Relaxed structures from a DFT study of these cases:
- bulk polar (Pca21) HfO2; stress-free
- bulk hcp Ru; stress-free
- a shorted capacitor of polar (Pca21) HfO2 (111) between Ru(0001) electrodes; 6 cation planes thick, hcp Ru strained to fit the film, abrupt single-domain model

They can include metastable forms, forms that only their symmetry keeps from distorting, and reference structures, such as a clean host or a free molecule. Many lattices were held, and may come from another functional. Learned potentials proposed many of the starting structures, and made any amorphous part.

A periodic stack of film and electrode (24 Hf, 52 O and 42 Ru atoms), relaxed in r2SCAN+rVV10 with its third lattice vector free:
118
Lattice="-3.4706 6.1986 0 -7.2375 0 0 3.0876 0.8912 31.5525" pbc="T T T"
Hf -8.881 3.229 0.143
O -3.467 1.995 0.461
O -6.874 2.938 0.933
O -8.98 5.392 0.914
O -0.631 0.437 1.684
O -4.536 3.769 1.87
O -6.771 6.203 2.036
O -1.818 3.218 2.244
O -5.436 1.183 2.738
Hf -3.519 2.052 2.738
Hf -7.239 2.11 2.869
Hf -8.605 5.276 2.974
Hf -5.116 5.341 3.066
O -6.878 4.104 3.457
O -1.739 1.223 3.78
O -3.18 5.094 3.842
O -4.082 2.57 4.594
O -7.999 5.851 4.888
O -6.792 2.117 5.007
O -5.295 5.329 5.187
O -1.679 3.3 5.624
Hf -6.973 4.143 5.701
Hf -3.482 4.221 5.808
Hf -1.375 1.188 5.886
Hf -5.119 1.262 5.996
O -3.119 6.212 6.386
O -5.196 3.334 6.717
O -3.179 1.027 6.781
O -7.551 4.666 7.552
O -0.767 1.768 7.808
O -3.024 4.224 7.937
O -5.3 1.24 8.115
O -5.153 5.411 8.554
Hf -3.213 6.255 8.631
Hf -6.958 6.33 8.747
Hf -4.847 3.299 8.823
Hf -1.352 3.372 8.932
O -3.124 2.122 9.325
O -6.649 3.132 9.723
O -8.679 5.448 9.658
O -0.325 0.582 10.484
O -4.245 3.877 10.732
O -6.497 6.321 10.876
O -1.53 3.35 11.049
O -5.155 1.311 11.509
Hf -3.211 2.166 11.554
Hf -6.96 2.236 11.677
Hf -8.327 5.401 11.772
Hf -4.818 5.472 11.875
O -6.597 4.222 12.3
O -1.444 1.373 12.603
O -2.887 5.231 12.655
O -3.81 2.746 13.368
O -7.722 5.969 13.686
O -6.529 2.236 13.802
O -5.022 5.482 13.966
Hf -6.686 4.267 14.505
O -1.366 3.477 14.564
Hf -1.07 1.285 14.686
Hf -4.803 1.409 14.736
Hf -3.249 4.345 14.668
O -2.871 6.291 15.24
O -2.87 1.241 15.452
O -5.016 3.514 15.469
O -7.246 4.785 16.67
O -4.952 1.381 16.79
O -0.617 1.927 16.821
O -2.852 3.843 16.854
Ru -1.153 3.549 17.981
Ru -1.769 0.833 18.113
Ru -3.906 2.566 18.125
Ru -7.82 6.213 18.115
Ru 0.889 1.707 18.171
Ru -5.851 4.458 18.157
Ru -3.265 5.29 18.157
Ru -3.323 1.136 20.204
Ru -0.781 2.046 20.21
Ru -5.34 2.936 20.215
Ru -2.713 3.818 20.186
Ru -7.375 4.645 20.215
Ru -4.775 5.593 20.188
Ru -2.173 6.459 20.224
Ru -1.773 0.86 22.345
Ru 0.819 1.751 22.295
Ru -3.799 2.644 22.301
Ru -1.201 3.528 22.327
Ru -5.827 4.423 22.336
Ru -3.241 5.285 22.333
Ru -7.848 6.175 22.296
Ru -3.347 1.145 24.447
Ru -5.364 2.91 24.443
Ru -2.749 3.806 24.444
Ru -0.708 2.038 24.454
Ru -0.134 4.702 24.465
Ru -4.776 5.567 24.461
Ru -2.146 6.476 24.46
Ru -1.764 0.864 26.539
Ru -3.819 2.638 26.537
Ru -1.201 3.524 26.539
Ru 0.818 1.737 26.605
Ru -5.854 4.387 26.59
Ru -3.199 5.278 26.573
Ru -0.627 6.182 26.615
Ru -4.747 5.553 28.545
Ru -3.242 1.222 28.567
Ru -0.727 2.017 28.576
Ru -5.338 2.867 28.608
Ru -2.722 3.8 28.552
Ru -0.181 4.693 28.665
Ru -2.222 6.438 28.691
O -4.709 5.369 30.514
O 2.043 2.519 30.648
O -2.465 1.989 30.698
O -0.184 5.072 30.778
O -2.352 6.212 31.107
Hf -0.409 7.077 31.397
Hf -2.039 4.089 31.466
Hf -4.21 7.083 31.511

A periodic stack of film and electrode (24 Hf, 52 O and 42 Ru atoms), relaxed in r2SCAN+rVV10 with its third lattice vector free:
118
Lattice="-3.4706 6.1986 0 -7.2375 0 0 1.8218 0.7538 31.6171" pbc="T T T"
Hf -1.835 3.267 0.045
O -3.506 2.151 0.587
O -7.096 2.595 0.728
O -8.578 5.231 0.699
O -0.469 0.209 1.731
O -4.871 3.615 1.997
O -3.241 0.101 2.064
O -1.893 3.235 2.154
O -5.465 1.135 2.723
Hf -3.55 2.074 2.737
Hf -7.257 2.1 2.753
Hf -8.648 5.275 2.812
Hf -5.135 5.322 3.021
O -7.015 4.096 3.41
O -1.684 1.267 3.75
O -3.184 4.947 3.821
O -4.081 2.494 4.641
O -8.077 5.811 4.861
O -6.799 2.123 4.997
O -5.333 5.316 5.132
Hf -7.024 4.138 5.626
O -1.709 3.261 5.704
Hf -1.393 1.177 5.83
Hf -3.505 4.196 5.753
Hf -5.146 1.231 5.944
O -3.174 6.193 6.379
O -5.216 3.343 6.708
O -3.193 0.965 6.773
O -7.56 4.628 7.545
O -0.81 1.721 7.83
O -3.046 4.215 7.948
O -5.328 1.221 8.088
O -5.174 5.384 8.587
Hf -3.236 6.234 8.59
Hf -6.972 6.307 8.681
Hf -4.868 3.28 8.766
Hf -1.367 3.355 8.877
O -3.16 2.102 9.322
O -6.66 3.095 9.727
O -8.682 5.443 9.654
O -0.337 0.541 10.495
O -4.258 3.868 10.73
O -6.51 6.295 10.881
O -1.545 3.341 11.039
O -5.171 1.28 11.53
Hf -3.231 2.146 11.496
Hf -6.978 2.207 11.618
Hf -8.317 5.378 11.721
Hf -4.828 5.448 11.846
O -6.59 4.199 12.304
O -1.479 1.357 12.602
O -2.883 5.267 12.691
O -3.874 2.779 13.3
O -7.66 5.964 13.682
O -6.565 2.192 13.786
O -5.007 5.488 14.049
O -1.37 3.481 14.461
Hf -6.697 4.239 14.472
Hf -3.233 4.292 14.567
Hf -1.06 1.295 14.651
Hf -4.858 1.359 14.692
O -2.762 6.324 15.249
O -2.939 1.542 15.381
O -4.982 3.387 15.41
Ru -9.363 6.576 17.323
Ru -3.118 1.327 17.411
Ru -5.22 3.162 17.435
Ru -7.271 4.861 17.431
Ru -0.586 2.263 17.456
Ru -2.556 4.002 17.487
Ru -4.634 5.753 17.474
Ru -4.746 1.609 19.433
Ru -0.102 0.748 19.473
Ru -2.121 2.491 19.504
Ru -6.771 3.408 19.505
Ru -4.139 4.272 19.495
Ru -1.546 5.168 19.502
Ru -6.187 6.039 19.475
Ru -3.194 1.322 21.59
Ru -0.593 2.208 21.605
Ru -5.211 3.088 21.58
Ru -2.612 3.983 21.596
Ru -7.243 4.873 21.594
Ru -4.637 5.765 21.596
Ru -9.263 6.654 21.578
Ru -0.112 0.729 23.734
Ru -4.751 1.611 23.713
Ru -2.133 2.495 23.739
Ru -6.756 3.389 23.71
Ru -4.164 4.262 23.702
Ru -1.554 5.159 23.731
Ru -6.184 6.042 23.727
Ru -3.207 1.329 25.842
Ru -0.565 2.219 25.849
Ru -5.218 3.114 25.831
Ru -2.6 4.04 25.829
Ru -7.29 4.863 25.848
Ru -2.011 6.606 25.84
Ru -4.645 5.738 25.85
Ru -4.757 1.608 27.896
Ru -2.113 2.42 27.919
Ru -6.767 3.427 27.927
Ru -4.126 4.275 27.919
Ru -0.225 0.749 27.953
Ru -6.119 6.116 27.965
Ru -1.541 5.144 28.054
O -5.212 3.119 29.133
O -2.633 3.874 29.24
O -2.079 6.711 29.198
O -1.697 1.068 29.348
O -7.149 4.862 29.319
O -3.622 1.909 30.912
O 0.164 2.02 30.99
O -4.347 5.529 30.997
O -1.692 5.201 31.326
Hf -5.385 1.024 31.386
Hf -1.805 0.983 31.478
Hf -3.401 3.931 31.546
